Computed values

Task: estimate the MACE-MPA-0 (machine-learned potential) result for the Si_C defect (site 1 of 2) in rhombohedral Ti5C3P2 in R-3m (1-in-12 replacement).
Answer: substitution energy 2.7 eV

Q: What does DFT-LDA give for trigonal Cu2Al3(11-20) surface in P-3m1 (t_film = 4.1 Å)?
A: The density of states within about 0.2 eV of the Fermi energy is 0.343 states/eV per atom.

Task: estimate the HSE12s result for monoclinic Ga6Te3SeS2 in Cm.
Answer: theoretical band gap 1.8 eV

Q: What does GGA-PBEsol give for Pd substituting for Sn in rock-salt SnTe in Fm-3m (1 in 16)?
A: The cell length a is 6.226 Å, the average nearest-neighbor distance at the 6-coordinate dopant site is 2.886 Å and the change in cell volume per atom is -3.053 %.

Q: What does LDA+SOC give for the Ru_Hf defect in CdI2-type hafnium disulfide (1-in-9 replacement)?
A: The total magnetization of the cell is 1.948 μ_B, the max. atomic spin moment ms is 1.072 μ_B and the highest atom-resolved orbital moment mL in absolute value is 0.100 μ_B.

Task: estimate the r²SCAN result for the V_Yb^{×} defect in cubic Yb4As3 (28-atom simulation cell).
Answer: average outward breathing displacement of the defect's nearest neighbours -0.043 Å and greatest distance moved by any host atom 0.400 Å

Task: estimate the r²SCAN result for Ga substituting for In in Pd2InSb in P-6m2 (1 in 8).
Answer: substitution energy 0.2 eV

Q: What does GGA-PBEsol give for the Zn_i^{×} defect in orthorhombic Ca5MgZn2 in Fmmm (supercell size: 32 atoms, reference: pure elements)?
A: The defect formation enthalpy ΔHf is 0.2 eV.